Computed values

r²SCAN gives an O atom (bonded to 1 Ga and 2 Zn; 3.27 Å from the defect) at an O vacancy (charge 0; the missing O was bonded to 1 Ga and 2 Zn; nearest metals Zn at 1.7 Å, Ga at 1.9 Å, Zn at 2.5 Å, Zn at 3.3 Å and Ga at 3.8 Å) in low-density amorphous structure of InGaZnO4 at 5.53 grams per cubic centimetre (remark: not checked against measurements; a learned potential made the glass; it may ionize in a larger cell; with the core hole its sign may differ) an initial-state O 1s binding energy relative to the average for oxygen in the defect-free film of -0.40 eV and an initial-state O 1s core-level binding energy shift relative to the same atom in the defect-free structure of 0.06 eV.